Simulation summary

Crystal	Case	Functional	Remark	Result
clean (111) facet of bixbyite-structured Y₂O₃	F atom (in F5Mo; bonded to Mo; F-Mo 1.86 Å) of reacted MoF6 (split into F5Mo (on O and Y) and F (on Y)), θ = 0.52 nm⁻²	r2SCAN ΔSCF on r2SCAN+rVV10 geometries	its lab check passed, but had no case like this; other products may be lower; less sure, as electrons probably drifted into a level that the hole pulls down	F 1s core-level binding energy (CLBE, from the surface's pre-adsorption vacuum level, aligned to one measured peak) 689.65 eV
bare β-Si₃N₄ (0001) surface	F atom (bonded to Si; the lower in binding energy of 2 such) of intact adsorbed SiF4, θ = 0.67 nm⁻²	HSE06 ΔSCF on r2SCAN+rVV10 geometries	its lab check passed, but had no case like this; the surface is metastable, as it has a lower form; partly dissociated, with a bond stretched by over 18%; at best metastable, as a reacted form is lower	F 1s core-level binding energy (CLBE, from the surface's pre-adsorption vacuum level, aligned to one measured peak) 692.95 eV
α-cristobalite SiO₂(101) with 4.9 Q³ silanols/nm²	F atom (in F4HO2W; bonded to W; accepting 2 H bonds from O; one of 4 alike) of the adsorbed product of the step O-WF5* + H2O2 → O-WF4(OOH)* + HF (earlier: WF6 binds at O-H and loses F as HF), θ = 0.61 nm⁻²	HSE06 ΔSCF on r2SCAN+rVV10 geometries	its lab check passed, but had no case like this; the product may have lower forms	F 1s core-level binding energy (CLBE, from the surface's pre-adsorption vacuum level, aligned to one measured peak) 691.41 eV
amorphous HfO₂ surface with F at an areal density of 6.7 atoms/nm²	F atom (bonded to H, and to Hf of the surface; donating an H bond to F) of intact adsorbed HF, θ = 0.84 nm⁻²	HSE06 ΔSCF on r2SCAN+rVV10 geometries	its lab check passed, but had no case like this; one small patch, and a learned potential made the glass; the surface is metastable, as it has a lower form; at best metastable, as a reacted form is lower; a bond of the surface opens	F 1s core-level binding energy (CLBE, from the surface's pre-adsorption vacuum level, aligned to one measured peak) 692.89 eV
pristine monoclinic ZrO₂(-111)	F atom (bonded to Cl, and to Zr of the surface; one of 2 alike) of intact adsorbed ClF3, θ = 0.75 nm⁻²	PBEsol ΔSCF on r2SCAN+rVV10 geometries	its lab check passed, but had no case like this; at best metastable, as a reacted form is lower; less sure, as electrons probably drifted into a level that the hole pulls down	F 1s core-level binding energy (CLBE, from the surface's pre-adsorption vacuum level, aligned to one measured peak) 689.83 eV
(0001) surface of AlN with three fluorine atoms for every four outermost aluminum atoms	surface F atom (bonded to Al; 0.1 Å below the adsorbate-free surface's top heavy atom; F-Al 1.66 Å; one of 3 alike) beside intact adsorbed SiMe3Cl, θ = 1.00 nm⁻²	HSE06 ΔSCF on r2SCAN+rVV10 geometries	its lab check passed, but had no case like this; the slab has an unscreened polarization field; the slab's own field lowers the top's lines by roughly 0.55 eV against the substrate's; at best metastable, as a reacted form is lower; a bond of the surface opens	F 1s core-level binding energy (CLBE, from the surface's pre-adsorption vacuum level, aligned to one measured peak) 690.11 eV
Cu(111) (clean surface)	F atom (bonded to S; F-S 1.57 Å; one of 2 alike) of intact adsorbed SF4, θ = 1.14 nm⁻²	RPBE ΔSCF on r2SCAN+rVV10 geometries	its lab check passed, but had no case like this	F 1s binding energy (referenced to the Fermi level, calibrated to one measured line) 686.38 eV
clean GaAs(110)	F atom (in F3S, which has no bond to the surface; bonded to S; F-S 1.53 Å) of reacted SF6 (split into F3S (with no bond to the surface) and 3 × F (on Ga)), θ = 0.74 nm⁻²	PBEsol ΔSCF on r2SCAN+rVV10 geometries	its lab check passed, but had no case like this; other products may be lower; less sure, as electrons probably drifted into a level that the hole pulls down; a charge-transfer final state, so the main line may lie higher	F 1s core-level binding energy (CLBE, from the surface's pre-adsorption vacuum level, aligned to one measured peak) 693.12 eV
amorphous InGaZnO₄ with an amorphous SiO₂ overlayer	added F atom (bonded to 1 Ga at 1.91 Å and 1 In at 2.20 Å with an angle of 154°; 6.4 Å into the amorphous InGaZnO4 from the interface) at an O vacancy with added F (charge +1; 6.4 Å into the amorphous InGaZnO4 from the interface) in a stack	r2SCAN ΔSCF on HSE06 geometries	atoms' shifts narrowly missed their lab check; one small model of the interface	F 1s BE vs. amorphous InGaZnO₄ VBM (calibrated to one measured line) 683.94 eV
adsorbate-free wurtzite-type ZnO(10-10)	F atom (in F5Mo; bonded to Mo; F-Mo 1.85 Å; one of 2 alike) of reacted MoF6 (split into F5MoO (with O from the slab, on Zn) and F (on Zn)), θ = 0.75 nm⁻²	r2SCAN ΔSCF on r2SCAN+rVV10 geometries	its lab check passed, but had no case like this; other products may be lower; less sure, as electrons probably drifted into a level that the hole pulls down	F 1s core-level binding energy (CLBE, from the surface's pre-adsorption vacuum level, aligned to one measured peak) 690.53 eV
OH- and H-passivated Ge(100)-2×1 (one of each per dimer, OH lining one side of the row and H the other)	F atom (bonded to Ge of the surface; accepting an H bond from O) of reacted XeF2 (split into Xe (with no bond to the surface) and 2 × F (on Ge)), θ = 0.78 nm⁻²	r2SCAN ΔSCF on r2SCAN+rVV10 geometries	its lab check passed, but had no case like this; other products may be lower	F 1s core-level binding energy (CLBE, from the surface's pre-adsorption vacuum level, aligned to one measured peak) 688.96 eV
amorphous In₂O₃ with an amorphous HfO₂ overlayer	added F atom (bonded to 2 In at 2.34 to 2.37 Å with an angle of 115°; 6.6 Å into the amorphous In2O3 from the interface) at an O vacancy with added 2 F (charge 0; 5.5 Å into the amorphous In2O3 from the interface) in a stack	r2SCAN ΔSCF on HSE06 geometries	atoms' shifts narrowly missed their lab check; one small model of the interface; includes a wider rearrangement of the stack	F 1s BE vs. amorphous In₂O₃ VBM (calibrated to one measured line) 682.86 eV